SiH2(NHtBu)2 adsorbed on β-Si3N4(0001) with 6.0 NH2 and 6.0 NH per nm², coverage 0.67 per nm², intact
functional: HSE06-D3//r2SCAN+rVV10
remark: not checked against measurements
electronic adsorption energy ΔE_ads, exothermic negative: -0.80 eV

chromium acetylacetonate Cr(acac)3 on hydroxylated α-Al2O3(0001) with 15.3 bridging OH per nm², coverage 0.73 per nm², intact
functional: r2SCAN+rVV10
remark: not checked against measurements
electronic adsorption energy ΔE_ads, exothermic negative: -0.99 eV

second transition state in the aqueous cleavage of the Ge-Si bond of GeH2(SiH3)-SiH3 (a cluster model of SiGe) by water (helped by ethylenediamine), 3 further explicit waters, etchant at 1 mol/L, direct path with no adduct; at this point: H transfer
functional: ωB97M-V/SMD//B3LYP-D4
q_IAO(central Ge): 0.62 e
partial charge on the leaving silicon from intrinsic atomic orbital analysis: 0.01 e

Si40C44H60 model of a-SiC:H at 42 at% H, reaction Si-C + HF → Si-F + H-C of one molecule with one Si-C bond, at the bond with the lowest transition state found
functional: PBE0-D3(BJ) on r2SCAN+rVV10 geometries
remark: barely checked against measurements; the glass is a bond-switching model; probably about 0.2 eV too low, to judge by coupled cluster on molecules
barrier height from the molecule's lowest-energy configuration adjacent to the bond: 1.01 eV

the reaction TaI5* + SiCl3* → TaI4* + SiCl3I* on Si-terminated TaSi2(10-12)
functional: optB88-vdW//rev-vdW-DF2
remark: this method puts whole depositions too far uphill
ΔE of reaction with adsorbates at infinite separation: 0.07 eV

gas-phase oxidative-addition TS for IrCl(CO)3 + Si2H6 → Ir(SiH3)2Cl(CO)3, singlet path
functional: ωB97X-D3(BJ)
absolute value of the imaginary frequency: 190 cm^-1
sum of Hirshfeld atomic charges Σq over the fragment from reactant 1: 0.05 e

the gas-phase dissociative ionization e⁻ + CHF2CF2 → CHF2 + CF2⁺ + 2 e⁻, parent molecule: 1,1,2,2-tetrafluoroethyl radical
functional: ωB97M-V//ωB97X-D3(BJ)
remark: not checked against measurements
thermodynamic energy threshold E_thr at 0 K: 13.65 eV

amorphous 3:1:2 indium-gallium-zinc oxide, Zn atom (neighbours O at 1.84, 1.93 and 1.95 Å; nearest metal Zn at 2.82 Å; 2.22 Å from the defect) at an O vacancy (charge +1; the missing O was bonded to 1 In, 1 Ga and 2 Zn; nearest metals In at 1.8 Å, Zn at 2.2 Å, Zn at 2.6 Å, Ga at 3.0 Å and Ga at 3.6 Å)
functional: LAK on r2SCAN geometries
remark: not checked against measurements; a learned potential made the glass; the isotropic part lacks core polarization; this form is never the stable one in HSE06
contact hyperfine coupling to the Zn-67 nucleus: 8.1 MHz
principal ⁶⁷Zn HFCC (smallest in magnitude): 3.1 MHz
principal ⁶⁷Zn HFCC (middle in magnitude): 5.8 MHz
zinc-67 principal hyperfine parameter A of largest magnitude: 15.3 MHz

gaseous SiOClBr⁻, doublet, anion of: bromochlorooxosilicon
functional: ωB97X-D3(BJ)
integrated spin density on the Cl atom (Hirshfeld partitioning): 0.11
integrated spin density on the Br atom (Hirshfeld partitioning): 0.14

gaseous LuI, name: lutetium monoiodide
functional: r2SCAN-D4//ωB97X-D3(BJ)
remark: not checked against measurements; includes a large, rough spin-orbit shift; probably a little low, as the bonds to iodine come out too short
electron affinity (vertical): 0.62 eV

indium gallium zinc oxide (ZnInGaO4) (space group R3m, rhombohedral), Cr atom occupying a Ga lattice site (Cr_Ga)
functional: r2SCAN with HSE06 band edges
remark: less sure for a partly filled d or f shell; a charge may not be stable; an unsure finite-size correction; the carriers may be the host's own; the host's gap may be too narrow; this method missed its lab check
trap level Et − Ev (3+/2+): 0.23 eV
trap depth Ec − Et (3+/2+): 2.80 eV

Al-incorporated HfO2/SiO2 on Si(001), Si atom (bonded to 3 Si at 2.35 to 2.37 Å; 0.0 Å from the defect's centre; 0.4 Å into the Si from the Si/SiO2 interface at the channel's lower face) at a Si dangling bond (backed by three Si) (charge -1; 0.4 Å into the Si from the Si/SiO2 interface at the channel's lower face) in a stack
functional: PBEsol ΔSCF on HSE06 geometries
remark: atoms' shifts narrowly missed their lab check; one small model of the interface; the frozen core made Si's shifts 12% too large in test molecules
Si 2p core-level shift relative to the same atom in the defect-free structure: -1.19 eV
initial-state contribution to the Si 2p core-level shift relative to the same atom without the defect: -0.89 eV
final-state contribution to the Si 2p core-level shift relative to the same atom without the defect: -0.30 eV